First-principles data

Crystal	Space group	Case	Theory	Remark	Result
ordered Sn0.5Ge0.25Si0.25	Pm	-	N12	doubtful: it includes the strain energy of another functional's geometry	ΔE_f 0.1 eV per atom
BaGa2Se2Te2	Cccm	neutral Te_Ga, 42-atom cell	r2SCAN meta-GGA	-	average outward displacement of the defect's nearest neighbors 0.278 Å; maximum change in position of a host atom 0.618 Å
Ta3WMo	C2/m	(010) surface plane, 9.1 Å film	r2SCAN meta-GGA	-	surface energy γ 2.9 J/m²
ZrIr2Pt	P4/mmm	neutral V_Pt, 32-atom cell	r2SCAN meta-GGA	-	electronic DOS in a window of about ±0.4 eV centered on the Fermi energy 0.581 states/eV per atom
Al3B2As5	Imm2	-	GAM	-	ΔE_f 0.3 eV per atom
ordered Cs0.75K0.25Cl	Cmmm	neutral V_Cs (site 2 of 2), 32-atom cell	r2SCAN meta-GGA	-	average outward displacement of the defect's nearest neighbors 0.105 Å; maximum change in position of a host atom 0.128 Å
Nb5Cu4Si4	I4/m	Au substituting for Cu, 25% Au	BEEF-vdW	-	electronic DOS in a window of about ±0.4 eV centered on the Fermi energy 0.358 states/eV per atom
CaCdZnNAs	P21/m	-	PET-MAD-S 1.6 (machine-learned potential)	doubtful: the cell and its end members may not have kept one structure	mixing enthalpy with respect to P21/m Ca2ZnNAs and P21/m Cd2ZnNAs -57.43 meV atom⁻¹